Computed values

Compound  Symmetry  Functional  Lowering of the cohesive energy by diffusion Monte Carlo [eV per atom]
cubic Cs3Sb  Fm-3m  derived from diffusion Monte Carlo on cohesion (with LDA's fixed nodes, against r2SCAN+rVV10)  0.13
NaSbTe2  R-3m  derived from diffusion Monte Carlo on cohesion (with LDA's fixed nodes, against r2SCAN)  -0.02
Ba1 Mg2 Sb2  P3̄m1  derived from diffusion Monte Carlo on cohesion (with LDA's fixed nodes, against r2SCAN)  0.09
Al1 Ca1 H1 Si1  P3m1  derived from diffusion Monte Carlo on cohesion (with LDA's fixed nodes, against r2SCAN+rVV10)  0.30